First-principles data

AgScNa$_{2}$F$_{6}$ [R3, no. 146], substitutional chlorine on the fluorine site (ClF) (4-fold site), 1 in 24 by hybrid DFT (HSE06) → lattice parameter a 5.836 Å, lattice parameter c 15.50 Å, average bond length at the dopant site (4 nearest neighbors) 2.562 Å, change in cell volume per atom 3.021 %
Ag$_{2}$CaS$_{2}$ [P$\bar{3}$m1, no. 164], (11$\bar{2}$0) slab, 8.3 Å film by HISS → computed E$_{gap}$ 2.38 eV
nickel disilicide (NiSi$_{2}$), (311)-oriented slab, about 15 Å thick, with Al for the outermost Si by BEEF-vdW → DOS within ~0.2 eV of E$_{F}$ 0.330 states/eV per atom
V3Cr4 [R-3], Ta substituting for V, 1 in 12 by hybrid DFT (HSE06) → DOS within ~0.4 eV of E$_{F}$ 0.635 states/eV per atom